Simulation summary

crystal & space group & system & method & remark & result \\
\hline
individual tungsten atom adsorbed on Si(110) whose outermost atoms are each terminated by one hydrogen atom & - & surface reaction allowed & rev-vdW-DF2 & the same calculation in r2SCAN+rVV10 missed its lab check; it reacts with the surface, and a lower structure may well be missing & E$_b$ = E$_{slab}$ + E$_{atom}$ − E$_{slab}$+atom 5.37 eV \\
bare TiN(100) & - & reaction SiMe3Cl → SiMe3* + Cl* (dissociative adsorption), 1.16 nm² cell & r²SCAN+rVV10 & - & zero-point vibrational contribution to the energy of reaction, with the separated reactants as the zero of energy and the product as the final state -0.03 eV \\
low-density amorphous structure of InGaZnO$_4$ at 4.75 grams per cubic centimetre & - & O atom (bonded to 1 In, 1 Ga and 2 Zn; to 1 Ga and 2 Zn without the defect; 2.93 Å from the defect) at interstitial H (charge -1; as H on metal; nearest metals Ga at 1.5 Å, Ga at 3.6 Å, Ga at 3.6 Å and Zn at 3.9 Å) & LAK on r²SCAN geometries & such values missed their lab check; a learned potential made the glass; usually not the lowest form at this charge; the sign means little, as η is near 1 & oxygen-17 quadrupolar coupling C_Q 2.57 MHz \\
a-SiO$_2$ (4.1 OH/nm²) & - & bis(ethylbenzene)molybdenum adsorbed on a full inhibitor layer of trimethoxy(propyl)silane (bound by Si(nPr)(OMe)3 + H* → SiC5H13O2* + CH4O; 2.8 per nm²), A = 1.45 nm² per cell & r²SCAN+rVV10 & one patch of a glass that a learned potential made; the slab has a lower form & d$_{min}$(H_molecule–H_inhibitor) 2.22 Å; Mo height of the precursor above the pristine layer's top heavy atom 2.8 Å; q$_{Bader}$ of the adsorbed molecule 0.01 e \\
clean (110) surface of InP & - & reaction N (adatom) + P (top layer) → N (top layer) + P (adatom) (an adatom's exchange into the top layer), A = 1.47 nm² per surface cell & rev-vdW-DF2//r²SCAN+rVV10 & not checked against measurements & energy change of the reaction 0.38 eV \\
H-covered GaN(0001) surface & - & reaction GaCH3(g) + H* → GaH(CH3)* (insertion in a surface bond) at a surface Ga atom, H adatoms at 0.75 per surface atom, 1.05 nm² cell & rev-vdW-DF2//r²SCAN+rVV10 & not checked against measurements & surface reaction barrier from the adsorbed reactant, E$_{act}$ 1.39 eV; apparent barrier referenced to separated reactants -0.70 eV \\
Se substitutional at the Hf site of freestanding single-layer 1T-HfSe$_2$ & - & - & rev-vdW-DF2 & such values missed their lab check & transition level ε(0/2-) measured from the VBM 0.95 eV; transition level ε(0/2-) measured down from the CBM -0.38 eV; (0/-2) transition level referenced to vacuum -4.75 eV \\
Gd-substituted Al$_{0.75}$Sc$_{0.25}$N in the rocksalt structure (Gd cation-site fraction 2.08%) & - & fully relaxed, single Al$_{35}$Sc$_{12}$GdN$_{48}$ SQS & DFT-LDA & the same calculation in r2SCAN+rVV10 missed its lab check & energy referenced to the wurtzite polymorph 79.7 meV per formula unit \\
reaction Ir(acac)3(g) + 9 (CH3)2NNH2(g) → Ir(s) + 9 CH3NCH2(g) + 9 HCN(g) + 6 CO(g) + 39/2 H2(g) & - & acac: acetylacetonate & r²SCAN+rVV10//rev-vdW-DF2 & this method missed its lab check, putting depositions too far uphill & ΔE$_{rxn}$ (electronic) 29.02 eV; reaction free energy ΔG(T = 200 °C, p$_i$ = 1 bar for each gas) -0.04 eV; reaction free energy ΔG(T = 300 °C, p$_i$ = 1 bar for each gas) -4.89 eV; reaction free energy ΔG(T = 400 °C, p$_i$ = 1 bar for each gas) -9.79 eV \\
gas-phase dissociation acnac⁺ (rearranged) → CH3C(O)CHC(CH3)NCH2 + H⁺ & - & parent molecule: the neutral radical of the 4-methylamino-3-penten-2-onato ligand & ωB97M-V//ωB97X-D3(BJ) & not checked against measurements & D(0 K) 9.38 eV \\
gaseous MoF3(NH2) & - & name: amidotrifluoromolybdenum & B2GP-PLYP-D3(BJ)//ωB97X-D3(BJ) & not checked against measurements & adiabatic ionization energy (AIE) 8.09 eV; adiabatic electron affinity 1.55 eV; VDE (anion) 2.54 eV \\
ZrNiSb & Pnma & r2SCAN structure, axes b < a < c & r²SCAN with spin–orbit coupling & - & ballistic-limit conductance per cross-sectional area, current crossing the (111) plane 0.338 ×10¹⁵ S/m² \\
aqueous equilibrium [CeF5]²⁻ + F⁻ ⇌ [CeF6]³⁻ & - & - & PBE0-D3(BJ)/SMD//B3LYP-D4 with no outer waters & the same calculation in ωB97M-V/SMD missed its lab check; the method's mean absolute error on like measurements is 8.8 log units & log K for binding at 25 °C 4.7 \\
Al$_3$Sc & Pm$\bar{3}$m, no. 221 & Fe$_\text{Al}$, rich limits from the elemental reference phases or the onset of spontaneous vacancy formation, neglecting secondary compound phases & PBEsol on r²SCAN geometries & not checked against measurements & defect formation energy of dissolved Fe, Al-rich chemical potentials, bulk Fe reference 0.47 eV; defect formation energy of dissolved Fe, Sc-rich chemical potentials, bulk Fe reference -0.16 eV \\
β-Si3N4 & P63/m & Mn on Si's site, charge 0, spin 3/2, about Cs symmetry, nucleus: N with 2 Si at 1.75 Å and 1 Mn at 1.80 Å, 1.8 Å from the atom with the most spin & r²SCAN on HSE06 geometries & in a test radical the isotropic part was over 25% off the all-electron value & isotropic hyperfine parameter A$_{iso}$ of ¹⁴N -3.66 MHz; axial part b of the ¹⁴N hyperfine interaction (A∥ = a$_{iso}$ + 2b) -0.90 MHz \\
RuAl(110) with 1.0 Cl per nm² on its terrace & - & etch step *AlCl + *Cl → AlCl2(g) (the Al is an adatom, and takes Cl from the terrace), 1.00 nm² cell & rev-vdW-DF2//r²SCAN+rVV10 & not checked against measurements; a higher saddle may lie on the way; its electronic state is in doubt; r2SCAN+rVV10's magnetism here may be an artefact; the open-shell product is less sure & overall barrier height with desorption, max(E$_j$ − E$_i$) for state j after state i 3.68 eV \\
isolated neutral O–Nb atom pair & - & lowest-lying electronic state obtained & scalar-relativistic r²SCAN & - & highest occupied molecular orbital energy at a separation of 0.45 Å -3.85 eV; highest occupied molecular orbital energy at a separation of 0.5 Å -3.67 eV; highest occupied molecular orbital energy at a separation of 0.6 Å -3.57 eV; highest occupied molecular orbital energy at a separation of 0.7 Å -2.26 eV; highest occupied molecular orbital energy at a separation of 0.8 Å -2.87 eV; highest occupied molecular orbital energy at a separation of 0.9 Å -3.06 eV \\
a-Al$_2$O$_3$ (7.2 OH/nm²) & - & reaction [C3H7O]* + Mo(CO)6 → [C3H7O]Mo(CO)5* + CO at a full inhibitor layer of isopropanol (bound by iPrOH + OH* → C3H7O* + H2O; 3.6 per nm²), less one molecule per cell,, 10 Pa gas pressure, 1.11 nm² cell & transition-state theory on HSE06-D3(BJ)//r²SCAN+rVV10 & not checked against measurements; one patch of a glass that a learned potential made; the slab has a lower form; with estimated vibrations & log10 of net reaction events per site per second at 150 °C, disregarding competing reactions -9.4; log10 of net reaction events per site per second at 250 °C, disregarding competing reactions -7.6; log10 of net reaction events per site per second at 350 °C, disregarding competing reactions -6.4 \\
gas-phase reaction WO(NEtMe)4 → WO(NEtMe)3 + NEtMe & - & - & ωB97M(2)//PBE0-D3(BJ) & not checked against measurements & bond dissociation enthalpy at 298 K 256.0 kJ/mol \\
reaction CCl$_3$I(g) → CCl$_2$I(g) + Cl(g) & - & - & r²SCAN-D4//ωB97X-D3(BJ) & not checked against measurements & energy required to break the bond at T = 0 K 2.67 eV \\
an isolated pair of neutral N and Xe atoms & - & lowest electronic state found, relative to the separate atoms & scalar-relativistic CCSD(T) & not checked against measurements & interatomic potential at 1.1 Å 47.23 eV; interatomic potential at 1.2 Å 29.62 eV; interatomic potential at 1.3 Å 18.63 eV; interatomic potential at 1.4 Å 11.87 eV; interatomic potential at 1.5 Å 7.764 eV; interatomic potential at 1.6 Å 5.300 eV \\
amorphous WO3 with 4.1 OH per nm² (a model of tungsten's native oxide) & - & reaction H2 → H* + H*, 1.46 nm² cell, gas at 10 Pa & transition-state theory on optB88-vdW//r²SCAN+rVV10 & r2SCAN+rVV10 missed its lab check on barriers; one patch of a glass that a learned potential made; the product can fall back, so it assumes a further step that takes 1 s; with estimated vibrations & log10 of net reaction events per site per second at 150 °C, disregarding competing reactions -22.9; log10 of net reaction events per site per second at 250 °C, disregarding competing reactions -20.4; log10 of net reaction events per site per second at 350 °C, disregarding competing reactions -18.8; log10 of net reaction events per site per second at 450 °C, disregarding competing reactions -17.6 \\
alpha-quartz GeO$_2$ & - & Ti$_\text{i}$ & r2SCAN meta-GGA & the spin is unsure; a lower state may be missing & no. of unpaired electrons for defect charge +4 0.0; no. of unpaired electrons for defect charge +2 0.0; no. of unpaired electrons for defect charge +1 1; no. of unpaired electrons for defect charge 0 0.0; on-site magnetic moment of Ti in the +1 charge state, integrated over the PAW sphere 0.87 Bohr magnetons \\
(110)-oriented germanium with hydrogen surface termination outside the reaction site & - & band of the rock of SiH3 bonded to Ge (2 modes per cell) at the reacting site after the step SiH4(g) → SiH3* + H* (at two bonded surface atoms (bare Ge and bare Ge)), in-plane cell area of 1.4 nm² & r²SCAN+rVV10 & not checked against measurements; this method's intensities are noisy on Si and Ge, and weak ones by twofold or more; the product may have lower forms & per-cell infrared absorption intensity for light polarized normal to the surface 1.3 km/mol \\
pristine Mo(110) & - & full inhibitor layer of 1-hexyne (bound by BuCCH → C6H9* + ½ H2), A = 1.54 nm², θ = 5.9 molecules nm⁻² & r²SCAN+rVV10 & this method missed its lab check on layers' densities and losses & mean reaction energy per molecule -3.32 eV; reaction energy for reinstating the most weakly bound molecule in the layer -2.22 eV \\
rutile TiO2 with 1 Sc for Ti and 1 interstitial H in 8 formula units & - & lowest arrangement found, stress-free, space group P1, the ideal rutile cell's axes a ≤ b, single domain at 0 K and fixed strain & DFT (PBEsol) & the same calculation in r2SCAN+rVV10 missed its lab check; undoped rutile TiO2 comes out much too soft & directionally averaged static relative permittivity ε$_r$ 96.3; static k-value in the a direction 92.5; zero-frequency dielectric constant for E ∥ b 93.4; static dielectric tensor component ε$_{cc}$ 103 \\
originally bare a-HfO$_2$ slab with 2.5 S atoms/nm² substituted on O sites & - & reaction O(surface) + H2S(g) → S(surface) + H2O(g), surface area of 1.20 nm² per cell & RPBE//r²SCAN+rVV10 & not checked against measurements; a rebuilt layer, which a real surface needn't reach; one patch of a glass that a learned potential made & coverage-averaged reaction energy, 0 → this coverage -0.04 eV; coverage-averaged reaction energy, 0.8 nm⁻² → this coverage 0.05 eV \\
reactant complex of the gas-phase reaction Ru(cyclo[CHCHCHCHN])(EtCp) + SiF(OSiH3)3 → Ru(EtCp)F + Si(OSiH3)3(cyclo[NCHCHCHCH]) & - & singlet; second reactant: a molecular model of a fluoride; surface modeled: silica & ωB97M-V//ωB97X-D3(BJ) & not checked against measurements & ΔH_298 with respect to the isolated reactants -37.2 kJ/mol \\
the aqueous equilibrium [TaO(OH)3(H2O)2] + C2H8O7P2 ⇌ [Ta(C2H6O7P2)(OH)3(H2O)] + 2 H2O & - & ligand, in any protonation state: 1-hydroxyethane-1,1-diphosphonate & PBE0-D3(BJ)/SMD//B3LYP-D4 with 12 explicit outer waters & not checked against measurements, and ωB97M-V/SMD's mean absolute error on binding constants is 1.8 log units & log K$_{eq}$ at 25 °C 10.7 \\
the aqueous cleavage of the Hf-O bond of Hf(OH)3-OSi(OH)3 (a cluster model of a silicate of Hf) by HF2⁻ & - & 3 further explicit waters, etchant at 1 mol/L, a path on which the metal first binds the new group & ωB97M-V/SMD//B3LYP-D4 & this method missed its lab check; no saddle was found, so a constrained structure stands in for it; includes the metal's uptake of water; the metal may hold too few waters; forms with a further bridge, which can be much lower, were left out & electronic energy of TS4 (Hf–O bond cleavage) relative to the separated reactants -151.4 kJ/mol \\
aqueous oxidation of the Si-Si bond of SiH(OH)-Si on an edge of a ten-atom cage cut from silicon and capped with H, as on a (100) face (a cluster model of silicon) by peracetic acid & - & 1 M etchant, +3 explicit H2O, multi-step oxidation & ωB97M-V/SMD//B3LYP-D4 & this method missed its lab check & free energy of the pre-reaction complex with respect to the isolated reactants at 25 °C 15.3 kJ/mol; Gibbs energy change at 25 °C on going from the separated reactants to transition state 1 (Si-O formation accompanied by 3 H transfers) 73.3 kJ/mol; G$_{rel}$ of the intermediate (adduct, 25 °C, separated reactants as reference) 34.2 kJ/mol; Gibbs energy of the second transition state relative to the separated reactants (2 Si-O bonds form, Si-Si breaks and O-O breaks, 25 °C) 78.5 kJ/mol; product-complex free energy at 25 °C, referenced to the free reactants -490.7 kJ/mol \\
c-[C(C(C)(CH$_3$))CHCHC(CH$_3$)CHCH]* + O* → c-[C(C(C)(CH$_3$))CHCHC(CH$_2$)CHCH]* + OH* on Ru(0001) & - & - & RPBE//rev-vdW-DF2 & - & ΔE‡ from the separately adsorbed reactants 1.71 eV \\